compound  space group  system  method  remark  result
Ru(chd)(CO)3 adsorbed on Ru(0001) precovered with 10.1 O per nm²  -  1.59 nm² cell, chd: 1,3-cyclohexadiene  rev-vdW-DF2  -  net charge of the adsorbed species by Bader analysis -0.93 e; ΔWF on adsorption -1.28 eV; highest unscaled harmonic adsorbate frequency ω_max 3101 cm⁻¹
gaseous ReO3(OMe)  -  name: methoxotrioxorhenium  ωB97M-V without VV10//ωB97X-D3(BJ)  not checked against measurements  mean static electronic polarizability volume α′ 9.34 Å^3
zinc-blende gallium(III) antimonide  -  Ga-site Zr  r2SCAN+rVV10  -  Zr–Ga nearest-neighbour bond length for charge +1 2.86 angstrom; distance of the Zr atom from the lattice site, charge +1 2.45 angstrom; Zr–Ga nearest-neighbour bond length for charge 0 2.81 angstrom; distance of the Zr atom from the lattice site, charge 0 2.45 angstrom
additional O atom in a-Ta₄N₅  -  single cell, lowest-energy site, Ta neighbors at 2.09, 2.10 and 2.19 Å  r²SCAN  a learned potential made the glass  wavenumber of the lowest of three localised oxygen modes in a rigid host 296 cm⁻¹; vibrational wavenumber of O in the frozen host (intermediate of three modes) 471 cm⁻¹; frequency of the highest of three localized O vibrations with the host held fixed 501 cm⁻¹
amorphous Ta2O5 with 4.7 OH per nm²  -  reaction [C2H3O2]* + MoCl5 → Cl* + [C2H3O2]MoCl4* at a full inhibitor layer of acetic acid (bound by AcOH + OH* → C2H3O2* + H2O; 3.9 per nm²), 1.27 nm² cell, gas at 10 Pa  transition-state theory on HSE06-D3(BJ)//r2SCAN+rVV10  not checked against measurements; from a constrained structure, not a true saddle; one patch of a glass that a learned potential made; the slab has a lower form; with estimated vibrations  Ea(from adsorbed state, 400 °C) in the Arrhenius rate law 0.57 eV; log10(k/s⁻¹) from the adsorbed state at 400 °C 9.0; log10 of the forward rate per site in s⁻¹ at 400 °C, ignoring the reverse reaction 4.1
InGaZnO₄ (amorphous, low density, 4.75 g/cm³)  -  O atom (bonded to 1 In and 3 Ga; to 1 In and 2 Ga without the defect; 2.75 Å from the defect) at an O vacancy holding two H (charge 0; as two H on metals; the missing O was bonded to 2 In, 1 Ga and 1 Zn; nearest metals Zn at 2.0 Å, Ga at 2.4 Å, In at 2.5 Å, In at 2.5 Å and Ga at 3.3 Å)  r²SCAN  such values missed their lab check; a learned potential made the glass  ¹⁷O QCC (C_Q) 3.03 MHz; asymmetry parameter of the nuclear quadrupole interaction 0.21
4H-carborundum  P6₃mc, No. 186  antisite C on the Si sublattice next to antisite C on the Si sublattice, 4H polytype, charge +2, C1 symmetry, local vibrational mode: the 3rd highest of 4 found about its light atoms  r²SCAN  the structure may be metastable in r2SCAN; the structure changed as it relaxed; further local modes may be missing; may lie within the host's longitudinal optical band  ν_harm 997 cm⁻¹; harmonic vibrational frequency with carbon-13 substituted for both of the defect's carbon-12 atoms 977 cm⁻¹
(111) face of bare copper  -  ordered monolayer of the thiol C6H6S (R-SH → RS* + ½ H2, R = phenyl), surface density 5.21 molecules per nm², 2 in each cell  optB88-vdW on rev-vdW-DF2 geometries  not checked against measurements; noisy by about 0.05 eV  work function of the surface without the monolayer 5.08 eV